Calculated properties

Task: estimate the r2SCAN+rVV10 result for a bilayer of ZrSSe (S-Zr-Se from the bottom) on GaSe in AbbA CbA stacking (sites lettered from the bottom, anions in capitals, strained to a common lattice) (remark: not checked against measurements).
Answer: relative energy ΔE referenced to AbbA BaC stacking -11.69 meV per unit cell, spacing of the atomic planes bounding the van der Waals gap 3.124 Å, out-of-plane potential difference (top minus bottom, in vacuum) -106.4 mV, in-plane rigid-layer mode frequency 15.7 1/cm, rigid-layer compressional mode frequency 29.5 1/cm and areal density of electrons transferred from the bottom to the top layer 0.99 ×10¹² cm⁻²